{"formula": "Hf(NEt2)4 adsorbed on bare Ru(0001)", "case": "molecular adsorbate, areal density 0.63 nm⁻²", "xc": "r2SCAN+rVV10", "deformation energy of the surface [eV]": 0.66, "deformation energy of the adsorbate [eV]": 2.55, "interaction energy of the deformed adsorbate and surface [eV]": -6.52, "nonlocal dispersion term of the adsorption energy [eV]": -2.05}
{"formula": "acetylacetone (enol) adsorbed on Si0.5Ge0.5(100)-(2×1), with one H on each dimer atom", "case": "coverage 0.82 per nm², intact", "xc": "r2SCAN+rVV10", "remark": "one random arrangement of the alloy; at best metastable, as a reacted form is lower in r2SCAN+rVV10", "deformation energy of the surface [eV]": 0.05, "deformation energy of the adsorbate [eV]": 0.01, "interaction energy of the deformed adsorbate and surface [eV]": -0.50, "nonlocal dispersion term of the adsorption energy [eV]": -0.38}
{"formula": "clean monoclinic ZrO2(-111) substrate after Cl2 adsorption", "case": "molecular adsorbate, areal density 0.75 nm⁻²", "xc": "r2SCAN+rVV10", "remark": "at best metastable, as a reacted form is lower in r2SCAN+rVV10", "deformation energy of the surface [eV]": 0.09, "deformation energy of the adsorbate [eV]": 0.06, "interaction energy of the deformed adsorbate and surface [eV]": -0.89, "nonlocal dispersion term of the adsorption energy [eV]": -0.24, "zero-point energy change on adsorption [eV]": 0.02, "highest harmonic wavenumber of the adsorbate [cm-1]": 411}
{"formula": "Rh(111) with adsorbed TaF5 and no other surface species or termination layer", "case": "molecular adsorbate, areal density 1.01 nm⁻²", "xc": "r2SCAN+rVV10", "deformation energy of the surface [eV]": 0.05, "deformation energy of the adsorbate [eV]": 1.53, "interaction energy of the deformed adsorbate and surface [eV]": -2.75, "nonlocal dispersion term of the adsorption energy [eV]": -0.49, "zero-point energy change on adsorption [eV]": -0.01, "highest harmonic wavenumber of the adsorbate [cm-1]": 671}
{"formula": "HCHO adsorbate on a hydroxylated monoclinic HfO2(-111) surface with terminal and bridging OH coverages of 2.3 and 2.3 per nm², respectively", "case": "molecular adsorbate, areal density 0.76 nm⁻²", "xc": "r2SCAN+rVV10", "remark": "a bond of the surface opens", "deformation energy of the surface [eV]": 1.59, "deformation energy of the adsorbate [eV]": 1.63, "interaction energy of the deformed adsorbate and surface [eV]": -4.75, "nonlocal dispersion term of the adsorption energy [eV]": -0.21, "zero-point energy change on adsorption [eV]": 0.17, "highest harmonic wavenumber of the adsorbate [cm-1]": 2993}
{"formula": "SiCl4 on bare silicon(111), (2×2) with adatoms and rest atoms", "case": "molecular adsorbate, areal density 0.65 nm⁻²", "xc": "r2SCAN+rVV10", "remark": "at best metastable, as a reacted form is lower in r2SCAN+rVV10", "deformation energy of the surface [eV]": 0.00, "deformation energy of the adsorbate [eV]": 0.00, "interaction energy of the deformed adsorbate and surface [eV]": -0.48, "nonlocal dispersion term of the adsorption energy [eV]": -0.31, "zero-point energy change on adsorption [eV]": 0.01, "highest harmonic wavenumber of the adsorbate [cm-1]": 614}
{"formula": "Cu(111) with adsorbed O2 and no other surface species or termination layer", "case": "molecular adsorbate, areal density 1.14 nm⁻²", "xc": "r2SCAN+rVV10", "deformation energy of the surface [eV]": 0.32, "deformation energy of the adsorbate [eV]": 1.84, "interaction energy of the deformed adsorbate and surface [eV]": -3.22, "nonlocal dispersion term of the adsorption energy [eV]": -0.18, "zero-point energy change on adsorption [eV]": 0.03, "highest harmonic wavenumber of the adsorbate [cm-1]": 670}
{"formula": "SiH4 adsorbed on dehydrated a-SiO2 with strained, exposed Si sites and a free OH density of 1.4 nm⁻²", "case": "molecular adsorbate, areal density 0.69 nm⁻²", "xc": "r2SCAN+rVV10", "remark": "one small patch, and a learned potential made the glass; the surface is metastable, as it has a lower form; at best metastable, as a reacted form is lower in r2SCAN+rVV10", "deformation energy of the surface [eV]": 0.02, "deformation energy of the adsorbate [eV]": 0.00, "interaction energy of the deformed adsorbate and surface [eV]": -0.29, "nonlocal dispersion term of the adsorption energy [eV]": -0.17, "zero-point energy change on adsorption [eV]": 0.06, "highest harmonic wavenumber of the adsorbate [cm-1]": 2249}